Computed values

Formula, Symmetry, System, Theory, Remark, Result
the aqueous equilibrium [Ti(C6H4O2)2(H2O)2] ⇌ [Ti(C6H4O2)2(OH)(H2O)]⁻ + H⁺, -, "ligand, in any protonation state: catecholate", ωB97M-V/SMD//B3LYP-D4 with no outer waters and a literature proton hydration energy, this method missed its lab check; the method's mean absolute error on like measurements is 4.1 log units, pKa at 25 °C -0.5; standard Gibbs energy of reaction at 25 °C -2.9 kJ/mol
a-InGaZnO (In:Ga:Zn = 1:1:2), -, "Zn atom (bonded to 4 O; to 5 O without the defect; 2.62 Å from the defect) at an O vacancy holding two H (charge +2; as one H on metal and a hydroxyl; the missing O was bonded to 2 In and 2 Zn; nearest metals Zn at 1.9 Å, In at 2.2 Å, In at 2.5 Å, Zn at 2.6 Å and Ga at 3.3 Å)", r²SCAN, such values missed their lab check; a learned potential made the glass, quadrupole coupling C_Q of ⁶⁷Zn 20.5 MHz; field-gradient asymmetry η 0.74
α-quartz silica, "P3221, No. 154", "Li–Zr complex (Li_i–Zr_Si), charge 0, spin 1/2, about C2 symmetry, nucleus: O with 1 Si at 1.58 Å, 1 Li at 1.82 Å and 1 Zr at 2.08 Å, 2.08 Å from the atom with the most spin, mean of 2 alike", PBEsol on HSE06 geometries, -, isotropic ¹⁷O hyperfine coupling a -12.1 MHz; axial ¹⁷O hyperfine coupling b (A∥ = a + 2b) -4.09 MHz; quadrupole coupling eQVzz/h of ¹⁷O -2.71 MHz; net spin on the atom (in its Voronoi cell) 0.060 electrons
gaseous MnCp(CO)(PH3), -, name: carbonyl(cyclopentadienyl)(phosphine)manganese, ωB97M-V//ωB97X-D3(BJ), not checked against measurements, anion vertical detachment energy 0.82 eV
the gas-phase dissociative electron attachment e⁻ + Mn(CF3)(CO)4 → Mn(CF3)(CO)3⁻ + CO, -, -, PBE0-D3(BJ)//ωB97X-D3(BJ), not checked against measurements; the double hybrid and the other functionals disagree, thermochemical threshold energy at 0 K -0.77 eV
5-layer stack of BN in Ab Ba Ac Ca Ac stacking, -, "site letters run upward through the stack, cations lowercase and anions uppercase", optB86b-vdW, not checked against measurements; this method probably binds layers somewhat too strongly, interlayer binding energy (per interface) 25.41 meV/Å²
Pt on Ti's site in amorphous Ti42Si8N50, -, mean over sites, r²SCAN, not checked against measurements; a learned potential made the glass, substitution energy (against bulk Pt and bulk Ti) 2.82 eV
"hydrogenated amorphous silicon, with 10% H (modelled as H12Si108)", -, "reaction Si-Si + CH3OH → Si-OCH3 + H-Si of one molecule with one Si-Si bond, lowest found in a search over such bonds", rev-vdW-DF2 on r2SCAN+rVV10 geometries, "barely checked against measurements; a learned potential made the glass; some cells of the glass have a lower form; probably about 0.2 eV too low, to judge by coupled cluster on molecules", transition-state energy (relative to the free gas and the empty glass) 0.43 eV
the gas-phase protolysis Ni(dmap)2 + CH3OH → Ni(CH3O)(dmap) + Hdmap, -, "Hdmap: 1-dimethylamino-2-propanol, dmap: 1-dimethylamino-2-propoxide", transition-state theory with Eckart tunneling on PBE0-D3(BJ)//ωB97X-D3(BJ) (ωB97X-V for some structures), "the same calculation in ωB97M-V missed its lab check on rates; in ωB97M-V at 300 °C it's limited by the products' separation, so only an upper bound; needs a change of spin, so may be far slower; another path, which needs no crossing of spins, may set the rate; overstated, as the saddle lies below the reactants", "log10 of the rate constant in cm³ molecule⁻¹ s⁻¹ (100 °C, triplet path, high-pressure limit) -16.0; log10 of the rate constant in cm³ molecule⁻¹ s⁻¹ (200 °C, triplet path, high-pressure limit) -13.8; log10 of the rate constant in cm³ molecule⁻¹ s⁻¹ (300 °C, triplet path, high-pressure limit) -12.4; log10 of the rate constant in cm³ molecule⁻¹ s⁻¹ (400 °C, triplet path, high-pressure limit) -11.5"
the reaction Mo(CH2CHCH2)Cp(CO)2* → MoCp(CO)2* + CH2CHCH2* on Mo(111), -, -, r2SCAN+rVV10//rev-vdW-DF2, "the same calculation in rev-vdW-DF2 missed its lab check; the barrier may be far too high, as the path may not begin at the reactant's lowest pose", activation barrier from the adsorbed reactant 1.44 eV
atomic P on the W(100) surface, -, "1.2 P atoms/nm², most stable site", RPBE on rescaled rev-vdW-DF2 geometries, the same calculation in rev-vdW-DF2 missed its lab check on pure metals, "adsorption energy (P taken from gaseous PH3 minus 3/2 H2, negative if exothermic) -3.02 eV"
beta-gallium oxide, "C2/m, No. 12", "Ca–Al complex (CaGa–AlGa), charge +1, spin 1, on the Ga site with 6 O at a mean 2.00 Å and the Ga site with 6 O at a mean 2.00 Å, about C1 symmetry, nucleus: O with 2 Ga at 1.87 to 1.88 Å and 1 Al at 1.90 Å, 5.41 Å from the atom with the most spin", HSE06, -, principal ¹⁷O hyperfine value (smallest in size) -1.22 MHz; principal ¹⁷O hyperfine value (middle in size) -1.36 MHz; principal ¹⁷O hyperfine value (largest in size) -22.5 MHz; core-polarization part of the isotropic ¹⁷O hyperfine coupling 5.84 MHz
interstitial H near the interface of Si3N4 on the polar faces of GaN, -, "4.9 Å into the GaN from interface 2, the N face, (000-1), of GaN against Si3N4, bonded to 1 N at charge +1, bonded to 3 Ga at charge -1, Fermi level at the VBM of GaN, against H2 molecules", HSE06, one site in one model; not checked against measurements, formation energy (charge +1) -1.45 eV; formation energy (charge 0) 3.01 eV; formation energy (charge -1) 5.01 eV
BiF5(s) → BiF5(g), -, "chain structure, space group I4/m, 1 formula unit per primitive cell", r2SCAN+rVV10//rev-vdW-DF2, "the same calculation in rev-vdW-DF2 missed its lab check on differences between like compounds; the crystal's bond lengths may be wrong, to judge by measurements", static sublimation energy (no vibrations) 124.4 kJ/mol; sublimation enthalpy at 298 K 119.6 kJ/mol
aqueous hydrolysis of the silicon–nitrogen bond by H2O in silicon nitride modeled as the SiF3-NHSiH3 cluster, -, "no additional explicit waters, 1 M etchant, associative pathway", DLPNO-CCSD(T)/CBS//B3LYP-D4 plus ωB97M-V/SMD solvation, this method missed its lab check; the change with temperature is unreliable; ωB97M-V's Si-N barriers are far below those from measured etch rates, "log10 of the Eyring rate per bond in s⁻¹ (80 °C, in pure water) -5.1; log10 of the Eyring rate per bond in s⁻¹ (160 °C, in pure water) -2.7"
amorphous Si36F8O68 representing fluorosilicate glass (SiOF) with 7 at.% F, -, "reaction Si-O + H2S → Si-SH + H-O of one molecule with one Si-O bond, at one 1.59 Å bond picked as typical, with the attacked Si bonded to 1 F and 3 O, and the leaving O to 2 Si at an angle of 153° to the bond", r2SCAN+rVV10, the glass is a bond-switching model; the attacked bond doesn't fully break, zero-point correction to the reaction energy (from the free gas and the empty glass) 0.15 eV
substitutional Sc on one Al site 1.1 Å below the Al-terminated Al3Ti(110) surface, -, -, r2SCAN+rVV10 on rescaled rev-vdW-DF2 geometries, the same calculation in rev-vdW-DF2 missed its lab check on pure metals, "substitution energy (Sc taken from solid Sc, Al returned to solid Al) 0.54 eV; segregation energy (from the like site 4.0 Å deep, negative if this site is favored) -0.13 eV"
"Al(CH3)3* → Al(CH3)2* + CH3* over Al3Sc(111) terminated by Al and Sc, Br precoverage 7.7 nm⁻²", -, slab area 1.16 × 10⁻¹⁴ cm² per cell, rev-vdW-DF2, -, Al-C distance in the transition state (breaking bond) 2.43 Å; magnitude of the transition state's imaginary frequency (rigid slab) 68 cm-1; net Bader charge on the adsorbate in the transition state -0.23 e; zero-point correction to the forward barrier 0.05 eV
hafnium carbide (HfC), "Fm-3m, No. 225", "vacancy-assisted Co migration, substitutional on the Hf site, paired with V_Hf", RPBE on r2SCAN geometries, not checked against measurements, solute-vacancy binding energy (positive if they attract) 1.67 eV
amorphous In-Ga-Zn oxide (In:Ga:Zn = 2:1:2), -, "O atom (bonded to 1 In and 2 Ga at 1.86 to 2.12 Å), defect-free, quenched sample 6", HSE06 on r2SCAN geometries, such values missed their lab check; a learned potential made the glass, quadrupole coupling C_Q of ¹⁷O 4.48 MHz
V_O with added F near the a-Al2O3/a-SiO2 interface, -, "z = 2.6 Å into amorphous Al2O3, with z = 0 at interface 1", TASK, one site in one model; a metastable level in HSE06; the same calculation in HSE06 missed its lab check, transition level above valence band of amorphous Al2O3 (+1/0) 4.74 eV
"TS2, aqueous H3PO4 attack cleaving Ti-N in the cluster Ti(OH)3-NH2 (oxidized surface of a nitride of Ti)", -, "3 further explicit waters, etchant at 1 mol/L, a path on which the metal first binds the new group; at this point: Ti-N breaks and H transfer", B3LYP-D4/C-PCM, -, Ti-N distance (bond to the leaving group) 2.754 Å; magnitude of the imaginary frequency 146 cm-1
amorphous In-Zn oxide (In:Zn = 1:3), -, "Zn atom (neighbours O at 1.91, 1.98 and 2.06 Å; H at 1.65 Å; nearest metal Zn at 2.69 Å; 1.65 Å from the defect) at an O vacancy holding one H (charge +1; as H on metal; the missing O was bonded to 1 In and 3 Zn; nearest metals Zn at 2.0 Å, Zn at 2.1 Å, In at 2.4 Å, Zn at 2.8 Å and Zn at 3.4 Å)", HSE06 on r2SCAN geometries, such values missed their lab check; a learned potential made the glass, quadrupole coupling C_Q of ⁶⁷Zn 14.9 MHz; field-gradient asymmetry η 0.60
N vacancy close to the GaN(0001)/HfO2 interface, -, "GaN side of interface 1, the Ga-face (0001) of GaN facing HfO2, 4.1 Å in, 4 Ga neighbours", HSE06, one site in one model; shallow levels aren't counted, stable charge with the Fermi level at the VBM of GaN 3 e; stable charge with the Fermi level at the CBM of GaN -1 e